C11b MoGe2: calculated and measured properties

Lattice constant a. Experiment gives 3.313 Å (β, X-ray diffraction) and 3.31 Å (MoSi2 type, high-temperature phase). Calculations give 3.334 Å with PBE, 3.319 Å with r2SCAN and 3.297 Å with PBEsol.

Density. Experiment gives 8.91 g/cm³ (β, MoSi2 type, X-ray). Calculations give 8.95 g/cm³ with derived from the RPA on the volume (on r2SCAN's orbitals), 8.95 g/cm³ with r2SCAN+rVV10, 8.877 g/cm³ with r2SCAN, 9 g/cm³ with PBEsol and 8.699 g/cm³ with PBE.

Lattice constant c. Measurements give 8.195 Å (β, X-ray diffraction). Calculations give 8.19 Å with PBEsol, 8.285 Å with PBE and 8.192 Å with r2SCAN.